compound & space group & method & DOS near EF (about ±0.4 eV) [states/eV per atom] \\
\hline
Pd4PtNiGe3 & P1 & DFT-PBEsol & 0.259 \\
Hf4AlC2Sb & P-6m2 & DFT-PBEsol & 0.372 \\
Hf2Ga5 & P4/mbm & DFT (LDA) & 0.483 \\
Pt24HfIn15 & P-6m2 & DFT-r2SCAN & 0.233 \\